Computed values

Cu12IrO16P3 (space group P1) by DFT-r2SCAN → shear modulus 27 GPa, Young's modulus 73 GPa
In2Sr6O (space group Fm-3m) by r2SCAN+rVV10 → shear modulus 13 GPa, Young's modulus 34 GPa
RuGe4 (space group I4/mcm) by DFT-r2SCAN → shear modulus 27 GPa, Young's modulus 74 GPa
IrSi (space group P213) by DFT-r2SCAN → shear modulus 95 GPa, Young's modulus 255 GPa
GaTi6Ge (space group P-6m2) by DFT-r2SCAN → shear modulus 34 GPa, Young's modulus 93 GPa
Cr2MnLi3O6 (space group P-1) by DFT-r2SCAN → shear modulus 76 GPa, Young's modulus 190 GPa
MoCd16Hg15O16Se16 (space group P1) by DFT-r2SCAN → shear modulus 13 GPa, Young's modulus 36 GPa
BeIr (space group Pm-3m) by DFT-r2SCAN → shear modulus 143 GPa, Young's modulus 366 GPa
PtRh4Ca2B4 (space group Fmmm) by DFT-r2SCAN → shear modulus 92 GPa, Young's modulus 235 GPa
AgCo15B16 (space group Cm) by DFT-r2SCAN → shear modulus 143 GPa, Young's modulus 371 GPa
Zn2Au6Pd (space group P42/mnm) by DFT-r2SCAN → shear modulus 17 GPa, Young's modulus 50 GPa
NbSi (space group Cmcm) by r2SCAN+rVV10 → shear modulus 109 GPa, Young's modulus 276 GPa
Co3Sr2O8 (space group R-3m) by DFT-r2SCAN → shear modulus 51 GPa, Young's modulus 137 GPa
Tc5Si3 (space group I4/mcm) by DFT-PBEsol → shear modulus 107 GPa, Young's modulus 284 GPa
Li2TeCl6 (space group P-31m) by r2SCAN+D4 → shear modulus 9 GPa, Young's modulus 22 GPa
PdLaP (space group P63/mmc) by DFT-r2SCAN → shear modulus 48 GPa, Young's modulus 124 GPa